WC gives MgHfO3 [P4mm] a conduction-band effective mass of 0.40 mₑ.

PET-OMAD-S+D3(BJ) (machine-learned potential) gives AlGaSe₂ [Cm] a bulk modulus B of 38 GPa.

SG4 gives Ba5SrLa2In8 [I4/mmm] (+2% biaxial strain in the (100) plane) a near-Fermi-level density of states (DOS, window half-width ≈ 0.4 eV) of 0.754 states/eV per atom.

SevenNet-0 (machine-learned potential) gives MnFe₄Pt₃ [Pm] (-2% equibiaxial strain in (001)) an average in-plane stress (tensile positive) of -5.280 GPa.

rMS-RPBEl gives FePt₂Ni [P4/mmm] (+1.5% equibiaxial strain in (001)) a V/N of 14 Å³ per atom.

DFT (PBEsol) gives Mo₄AuGeC₂ [P6̄m2] (-2.4% uniaxial strain parallel to [112̄0]) a near-Fermi-level density of states (DOS, window half-width ≈ 0.2 eV) of 0.605 states/eV per atom, a strain energy of 6.348 meV atom⁻¹ and a longitudinal stress in uniaxial tension (+) or compression (−) of -6.120 GPa.

SCAN gives Hf3Pt2NiSi3 [P3m1] a harmonic average of the effective mass of holes over crystal directions of 0.921 mₑ.

PET-MAD-S 1.6 (machine-learned potential) gives Ga₄SnSb₂Te [Fmm2] (Fmm2-type ordering) a ΔEf of -0.2 eV atom⁻¹.